compound; space group; system; method; remark; result
Ir(111) with a quarter layer of O in fcc hollows (2×2); -; reaction RuCp2 → Ru(C5H5)* + C5H5* (dissociative adsorption), lateral cell area of 1.02 nm²; rev-vdW-DF2//r²SCAN+rVV10; "r2SCAN+rVV10 missed its lab check on barriers; a lower path may exist; the saddle covers only part of the step"; barrier of the reverse reaction, largest rise from a local minimum to a saddle point 0.57 eV
m-zirconia; -; Ag_Zr defect, spin magnetic moments of 1 and 0 μB in charge states +2 and +1, respectively, metastable in charge state +1; HSE06 + one-dimensional multiphonon theory; "the same atoms are lower as another defect; the host also self-traps holes; such values missed their lab check badly, and real capture can be far faster"; "σp (direct multiphonon, 300 K, q = +1) 7.4e-20 cm²; σp (direct multiphonon, 150 K, q = +1) 3e-21 cm²; σp (direct multiphonon, 450 K, q = +1) 3.8e-19 cm²; direct multiphonon hole capture coefficient at 300 K for the defect in charge state +1 4.7e-13 cm³/s; Ea of the hole-capture cross-section σp(T) around 300 K (initial charge state q = +1) 0.11 eV"
bixbyite In2O3; Ia-3; Zr on In's site next to a vacancy of In, in its lowest form at each charge; DD-r²SCAN; not checked against measurements; "Ω_rel for q = -2 with EF at the valence-band maximum 5.7 Å³; relaxation volume of the defect with charge -2, electron chemical potential at the CBM -5.7 Å³; biaxial strain coefficient of the defect formation energy ((001) plane, tensile positive), lowest value over all orientations, charge state -2, Fermi energy at the valence-band edge -83 meV/%; (dE_f/dε_∥)_max over orientations, (001) biaxial strain, tension positive, q = -2, EF = E_VBM -57 meV/%; strain derivative of the defect formation energy for uniaxial stress along [110] (tensile strain positive), charge state -2, EF at the VBM, minimum over defect orientations -57 meV/%; maximum strain derivative of the defect formation energy over orientations, uniaxial tension along [110], charge state -2, Fermi level at the VBM 9 meV/%"
amorphous Ga-Zn oxide (Ga:Zn = 5:1); -; "O atom (bonded to 2 Ga and 1 Zn; 2.97 Å from the defect) at interstitial H (charge -1; as H on metal; nearest metals Ga at 1.6 Å, Ga at 2.1 Å, Ga at 2.5 Å, Ga at 3.0 Å and Ga at 3.7 Å)"; DFT-r2SCAN; "such values missed their lab check; a learned potential made the glass; usually not the lowest form at this charge; includes a lasting rearrangement of the glass"; "¹⁷O quadrupole coupling constant (C_Q) 4.92 MHz; quadrupole asymmetry parameter η 0.50"